Calculated properties

[r²SCAN+rVV10] bare Ru(0001), reaction Ru(EtCp)2 → C14H17Ru* + H* (by C-H scission; Ru(EtCp)2 = bis(ethylcyclopentadienyl)ruthenium) at a full inhibitor layer of CF3C2H4SH (bound by CF3C2H4SH → C3H4SF3* + ½ H2; 5.7 per nm²), less one molecule per cell,, 1.57 nm² cell (remark: the reference layer relaxed to a lower form): Bader charge of the reacting Ru atom at the transition state = 0.11 e, Bader charge of the reacting C atom at the transition state = -0.17 e, Bader charge of the reacting H atom at the transition state = -0.06 e